Calculated properties

* Eu$_2$CaO$_3$ (C2/c): PBE+U net spin moment 2.33 μB per atom